cubic Cu<sub>6</sub>CrO<sub>8</sub>Br (Fm-3m), element: O, hole: whole; r2SCAN+U, with a whole hole; first-peak cross-section in the oxygen K-edge XAS calculated with r2SCAN+U: 0.815 Mb